With GGA-PBEsol, we obtain for a neutral rhodium-on-copper antisite defect (RhCu) in Cu4Rh2La in #139 (28-site supercell, all Δμ = 0 relative to the elemental phases) a defect formation energy of -0.18 eV.
Calculations on PdRuTi4 in #123 with GGA-PBEsol yield a bulk elastic modulus of 167 GPa.
With PET-MAD-S 1.6 (machine-learned potential), we obtain for the (101) surface of ordered PbSe0.5Te0.5 in #141 (slab thickness = 11.2 Å) an E_surf of 0.21 J/m^2.
With GGA-PBEsol, we obtain for bromine incorporated on the sulfur sublattice (BrS) in In2GeSTe2 in #107 (sublattice concentration 1/5) an electronic DOS in a window of about ±0.4 eV centered on the Fermi energy of 0.398 states/eV per atom.
Calculations on the (10-11) surface of Co5Te6 in R-3 (5.4 Å film) with SG4 yield a work function of 4.41 eV.
Calculations on Na7Ag5Sb4O16 in P2 with GGA-PBEsol (remark: doubtful: the cell and its end members may not have kept one structure) yield an alloy formation enthalpy from the P4122 parent compounds Ag3SbO4 and Na3SbO4 of -21.53 meV/atom.
With DFT-LDA, we obtain for Al3Ag5 in #160 (remark: doubtful) an electronic DOS in a window of about ±0.4 eV centered on the Fermi energy of 0.282 states/eV per atom.
With MACE-MPA-0 (machine-learned potential), we obtain for Co3IrNb2 in #194 a lowest Γ-point phonon frequency excluding acoustic modes (imaginary reported as negative) of 63.13 cm-1.
Calculations on the (110) surface of CoPdAg2F6 in #2 (slab thickness = 9.6 Å) with GGA-PBEsol yield an E_surf of 0.59 J/m^2.
Calculations on a slab cut parallel to the (010) plane of Pd3Te2 (thickness ≈ 11 Å, Se substituted for the outermost Te) with r²SCAN yield a work function of 4.89 eV.
With HSE, we obtain for the (110) surface of AlAg4 in #87 (slab thickness = 9.0 Å) (remark: doubtful) a work function of 3.95 eV.
With PBEsol+SOC, we obtain for a neutral vacancy on the hydrogen sublattice (VH) in CaH2O2 in #164 (supercell of 45 atoms) a total spin magnetic moment of the cell of 0.999 μB, a highest spin moment of any atom of 0.659 μB and a highest atom-resolved orbital moment mL in absolute value of 0.000 μB.
Calculations on Mo4W2Nb in #69 with PET-OMat-S (machine-learned potential) yield a lowest Γ-point phonon frequency excluding acoustic modes (imaginary reported as negative) of 60.12 cm-1.
With AM05, we obtain for the (001) surface of Zn3Ni4Mn2 in #12 (slab thickness = 14.7 Å) an electronic DOS in a window of about ±0.2 eV centered on the Fermi energy of 0.612 states/eV per atom, a spin polarization near the Fermi level of -8.56 % and a highest spin moment of any atom of 3.005 μB.
Calculations on tin incorporated on the sulfur sublattice (SnS) in stannite ZnCu2GeS4 (sublattice concentration 1/16) with r²SCAN yield a theoretical highest occupied to lowest unoccupied eigenvalue gap of 0.000 eV.
With HSE, we obtain for the (110) surface of Sn5AuP4 in #139 (slab thickness = 11.1 Å) a work function of 4.53 eV.